* MgCd2S2Se (Cm), P substituting for S (next to 3 Cd and 1 Mg), under -2.4% of biaxial strain in the (11-20) plane (on the ordered crystal's own axes), 1 in 8: DFT (PBE) (remark: doubtful: it includes the strain energy of another functional's geometry) substitution energy E$_{sub}$ 2.64 eV